Simulation summary

formula; symmetry; system; functional; remark; result
β-Si3N4; P63/m; Sn on Si's site, charge -1, spin 1/2, about Cs symmetry, nucleus: Si with 4 N at 1.67 to 1.76 Å, 3.02 Å from the atom with the most spin, mean of 2 alike; HSE06; "this charge is never the stable one; the isotropic part lacks core polarization"; "²⁹Si isotropic hyperfine coupling constant 4.50 MHz; anisotropic HF interaction constant b for ²⁹Si (defined by A∥ = a + 2b) -1.15 MHz"
polar orthorhombic (Pca21) ZrO2 with Ga on 3.12% of the cation sites and F on 1.56% of the anion sites; -; stress-free, one quasi-random Zr31GaO63F cell; r2SCAN+rVV10; not checked against measurements; average high-frequency dielectric constant ε∞ 5.00
bilayer-stepped 4H-SiC(000-1), otherwise H-saturated; -; reaction SiH2(g) + CH3* → CH2(SiH3)* (insertion in a surface bond) at a surface Si atom at a step's edge, a neighbouring Si bears H, 2.62 nm² cell; ωB97M-V//r2SCAN+rVV10; "not checked against measurements; a structure isn't fully relaxed"; "precursor-state adsorption energy before reaction (negative = bound) -0.43 eV; reaction energy ΔE, separated reactants → product -2.42 eV"
dissociation of adsorbed CH3CHOH into adsorbed CH2CHOH and H on W(110); -; -; harmonic transition-state theory on rev-vdW-DF2; this method missed its lab check on barriers; "log10 of the forward rate constant in s⁻¹ at 200 °C 10.2; log10 of the forward rate constant in s⁻¹ at 300 °C 10.6; log10 of the forward rate constant in s⁻¹ at 400 °C 10.9; log10 of the reverse rate coefficient in s⁻¹ per surface site at 300 °C, for unit coverages of the reacting species 4.2"
bare GaAs(110); -; etch step HCl(g) → Cl (on 1 Ga) + H (on 1 As) (HCl splitting its H-Cl bond, starting over Ga and As), 1.35 nm² cell; r2SCAN+rVV10; -; "ΔZPE‡ (relative to the adsorbed state) -0.07 eV; ΔZPE (separated reactants → TS) -0.04 eV; ΔZPE for reactant adsorption 0.03 eV; zero-point term in the energy of reaction, referenced to the separated reactants 0.05 eV"
clean monoclinic WO3(001); -; ordered monolayer of the thiol C2H6S (R-SH → RS* + H*, R = ethyl, H* on a surface anion); rev-vdW-DF2; "not checked against measurements; a small difference, which magnifies errors; at one density or more, protons moved, so the layer isn't quite the equation's product"; reaction energy ΔEr per molecule inserted into the monolayer (from 1.84 to 3.69 molecules/nm², negative if downhill) -1.1 eV
A15 Mo3Ge; No. 223; -; PBEsol; not checked against measurements; squared free-carrier (Drude) plasma energy 32.5 eV²
H2O/2OH defect from one additional water molecule in amorphous In-Ga-Zn-O (cation composition 3:2:1); -; at a site beside a void where it rests at charge 0 as two hydroxyls, with O bonded to Ga at 1.98 Å, In at 2.23 Å, In at 2.44 Å, and O bonded to Ga at 1.97 Å, In at 2.18 Å; HISS; "a learned potential made the glass; not checked against measurements, and a related check on crystals missed; one site in one model"; ΔE(molecule → 2 OH) -1.05 eV
gaseous GaMe2(CH2SiMe3)⁺; -; doublet, cation of: dimethyl(trimethylsilylmethyl)gallium; ωB97X-D3(BJ); -; ZPVE 5.704 eV
process CdBr(g) + e⁻ → Cd(g) + Br⁺(g) + 2e⁻; -; -; ωB97M-V//ωB97X-D3(BJ); not checked against measurements; minimum energy thermochemically required for the reaction at 0 K 13.20 eV
amorphous InGaZnO4 of low density (5.24 g/cm³); -; O atom (bonded to 2 In and 2 Ga at 1.90 to 2.21 Å), defect-free, quenched sample 1; LAK on r2SCAN geometries; "such values missed their lab check; a learned potential made the glass"; C_Q(¹⁷O) -2.13 MHz
SiCl4 on mono-F-terminated Si(100)-(2×1), both dimer atoms carrying one F each; -; coverage 0.85 per nm², intact; CCSD(T)-corrected RPA+rSE//r2SCAN+rVV10; not checked against measurements; adsorption energy, defined as E(adsorbate/surface) − E(surface) − E(free adsorbate) -0.27 eV
extra H atom at an interstitial site near the amorphous Al2O3/amorphous InGaZn4O7 interface; -; 1.7 Å into the amorphous InGaZn4O7 from interface 2, bonded to 1 O at charge +1, bonded to 2 Zn at charge -1; r²SCAN; "one site in one model; a metastable level in HSE06; the glass itself may hold the carrier; the same calculation in HSE06 missed its lab check"; Et − Ev (0/-1), a-InGaZn4O7 0.72 eV
ZrCo6Ge6; No. 191; r2SCAN structure; LAK + Boltzmann transport with a constant mean free path; not checked against measurements; "three-axis average of the transverse orbital MR at a field-mean free path product of 100 T nm 1.7 %; three-axis average of the transverse orbital MR at a field-mean free path product of 1000 T nm 40 %; longitudinal orbital magnetoresistance Δρ/ρ at Bℓ = 100 T nm, averaged over three axes 0.63 %; longitudinal orbital magnetoresistance Δρ/ρ at Bℓ = 1000 T nm, averaged over three axes 14 %"
hexagonal close-packed elemental ruthenium; -; Ru vacancy; r²SCAN; the same calculation in PBEsol missed its lab check; "lowest principal elastic dipole moment (positive sign: defect expands the lattice) -9.2 eV; intermediate principal elastic dipole component (sign convention: positive = expansive) -8.7 eV; elastic dipole tensor, max. principal value (> 0 for expansion) -8.7 eV"
amorphous oxide with a metal composition of In:Ga:Zn = 1:1:2; -; "O atom (bonded to 2 In and 1 Zn; 3.69 Å from the defect) at an O vacancy holding one H (charge -1; as H on metal; the missing O was bonded to 2 In and 2 Zn; nearest metals In at 1.7 Å, Zn at 1.9 Å, Zn at 2.0 Å, Zn at 2.6 Å and Zn at 3.3 Å)"; r²SCAN; "not checked against measurements; a learned potential made the glass; it may ionize in a larger cell; metals trap two of the electrons, and in HSE06 such forms are almost never as stable as charge +1; includes a lasting rearrangement of the glass; without the cell's charged background, about 0.2 eV higher per unit of positive charge; with the core hole its sign may differ"; "initial-state O 1s core-level binding energy shift relative to the O average in the defect-free film -0.20 eV; initial-state O 1s core-level binding energy shift relative to the same atom in the defect-free structure -0.19 eV"
H_i in a-In-Ga-O (In:Ga = 1:5); -; mean over samples; HISS; "a learned potential made the glass; the activation energy is too high, to judge by measurements"; long-range Em from the lowest-energy site in the +1 charge state 1.54 eV
moly disilicide (MoSi2); No. 139; Mn incorporated on the Si sublattice; r2SCAN + defect scattering theory; "not checked against measurements; only the initial slope, as a whole at.% may add far less; may not be converged with the cell's size"; "isotropic average of the dilute-limit defect resistivity per at.% 65.0 μΩ cm per at.%; Δρ0,a/c in the dilute limit 68.0 μΩ cm per at.%; specific residual resistivity along the c axis (dilute limit) 59.1 μΩ cm per at.%"
hexafluorobutadiene adsorbed on a free monolayer of MoS2, with one top S in 16 missing; -; coverage 0.72 per nm², intact; r2SCAN+rVV10; -; "surface deformation energy 0.00 eV; adsorbate distortion energy 0.00 eV; ΔE_int of the deformed adsorbate and slab -0.48 eV; nonlocal dispersion contribution to the adsorption energy -0.35 eV"
zinc-blende SiGe; F-43m; Mn on Si's site, an ordered alloy, in its lowest form at each charge; DD-r2SCAN; not checked against measurements; "trace of the relaxation volume tensor for q = -1, EF at the VBM 5.9 Å³; relaxation volume for q = -1, EF at the CBM 8.6 Å³; dΔE_f/dε for (001) in-plane biaxial strain (positive in tension), q = -1, εF = 0 at the VBM -42 meV/%; dE_f/dε for uniaxial stress ∥ [110] (ε > 0 in tension, q = -1, EF = E_VBM, min. over orientations) -20 meV/%; upper limit over orientations of the formation energy vs. tensile strain slope, uniaxial stress along [110], charge -1, Fermi energy at the valence band edge -20 meV/%"
polar orthorhombic (Pca21) HfO2 with Ta on 12.5% of the cation sites and N on 6.25% of the anion sites; -; stress-free, one quasi-random Hf28Ta4O60N4 cell, single domain, axis 1 the long one and 3 along the polarization as counted from fluorite; LDA; not checked against measurements; "piezoelectric coefficient e33 -1.25 C/m²; piezoelectric coefficient e31 -1.41 C/m²; piezoelectric coefficient e32 -1.36 C/m²; piezoelectric coefficient e15 -0.24 C/m²; piezoelectric coefficient e24 0.74 C/m²"
antipolar orthorhombic Pbca HfO2; -; clamped to the polar phase's (101) plane at +1% biaxial strain, in its own lowest orientation; r2SCAN+rVV10; -; "volume per cation 33.31 Å³; mean in-plane stress (tensile positive) 4.6 GPa"
nickel monoaluminide (NiAl); No. 221; Ge incorporated on the Al sublattice; r²SCAN; -; "q_Bader(Ge) -0.14 e; μ(Ge) 0.0 Bohr magnetons; relaxation volume ΔV_rel 0.5 Å³; minimum Ge-Ni distance 2.45 angstrom; minimum Ge-Al distance 2.90 angstrom"
the aqueous cleavage of the Sn-O bond of Sn(OH)3-OGa(OH)2(H2O) (a cluster model of an oxide of In, Ga, Zn or Sn, such as IGZO or ITO) by F⁻; -; 3 further explicit waters, etchant at 1 mol/L, a path on which the metal first binds the new group; ωB97M-V/C-PCM//B3LYP-D4; "this method missed its lab check; the metal has fewer neighbors than in many solids, so may react far more easily than its film; the metal may hold too few waters; ωB97M-V's barriers on metals are below measured ones; forms with a further bridge, which can be much lower, were left out"; "maximum Gibbs energy rise from the reactants or any minimum to a later transition state at 25 °C 47.7 kJ mol⁻¹; base-10 logarithm of the per-bond Eyring rate in s⁻¹ at 25 °C and an etchant concentration of 1 mol L⁻¹ 4.4"
Cl substituting for Al at the Σ5 (310)[001] symmetric tilt grain boundary in IrAl with the CsCl structure; -; one solute atom per 0.85 nm²; PBEsol; not checked against measurements; Rice-Wang change in work of separation per solute atom, solute at its most stable site on either fracture surface (negative if embrittling) -2.64 eV
Σ67 (972)[-111] symmetric tilt grain boundary in fcc Al; -; -; r²SCAN; -; shortest Al-Al contact 2.54 angstrom
Cl substituting for Ti at the metastable form of the coincidence interface of C54 TiSi2(001) with N-terminated TiN(111); -; substituting on the most open Ti site, one solute atom per 1.38 nm², matched at 7:19 surface cells, rotated by 4.2°, TiN strained by -3.1% and -3.6%, with a the shortest axis and c the longest; r²SCAN; "not checked against measurements; an idealized interface, with no sites tried inside the TiN; the clean interface may be only metastable"; solute binding energy relative to a substitutional site in bulk TiSi2, negative if bound -1.95 eV
otherwise H-terminated Ge(110); -; band of the bend of GeH bonded to three Ge (4 modes per cell) at the reacting site after the step SiH3CH3(g) → SiH2CH3* + H* (at two bonded surface atoms (bare Ge and bare Ge)), 1.4 nm² cell; r2SCAN+rVV10; the product may have lower forms; "lowest harmonic normal-mode frequency within the band 569 1/cm; harmonic frequency ω of the band's highest-frequency mode 585 1/cm"
an adatom of F on free-standing monolayer 1T-SnSe2; -; -; HSE06; "the same atoms are lower as another defect; such sites, shapes and spins missed their lab check"; "spin magnetic moment per supercell, charge state +2 1 Bohr magnetons; d(F–Sn) to the nearest neighbour at q = +2 1.92 angstrom; out-of-plane height of F above the monolayer's outer atomic plane in the +2 charge state 2.35 angstrom; Bader (QTAIM) charge of the F atom, q = +2 -0.72 e; spin magnetic moment per supercell, charge state +1 0.0 Bohr magnetons; d(F–Sn) to the nearest neighbour at q = +1 1.94 angstrom"
SiH3N(CH3)2 adsorbate on Ru/Si-terminated RuSi(110) in the CsCl structure; -; -; r2SCAN+rVV10//rev-vdW-DF2; the same calculation in rev-vdW-DF2 missed its lab check; "energy of adsorption (negative = exothermic) -2.32 eV; ΔEf [CH4(g)/NH3(g)/SiH4(g)/H2(g) reference] -0.47 eV"
gaseous methoxytrimethylsilane (SiMe3(OMe)); -; Si atom (bonded to O and 3 C), isolated molecule; HSE06 ΔSCF on r2SCAN+rVV10 geometries; -; "Si 2p3/2 core-electron binding energy (CEBE) relative to vacuum after calibration to a single measured line 106.34 eV; XPS chemical shift of Si 2p3/2 vs. Si bonded to 4 H in SiH4(g) -0.76 eV"
atomic oxygen on the bare Pt(111) surface; -; coverage 0.94 per nm²; r2SCAN+rVV10; the program warned about an electronic state; "Bader charge on the adsorbate (net, positive for electron loss) -0.75 e; change in work function on adsorption (ΔΦ) 0.04 eV; size of the Hirshfeld-partitioned spin moment on the adsorbed species 0.00 Bohr magnetons"